- SrGeI4 in P21/m, no. 11: HSE06 hybrid DFT computed band-gap energy 3.01 eV
- Mg2NaRbF6 in Amm2, no. 38: r2SCAN meta-GGA magnetic moment 0.00 μ_B/atom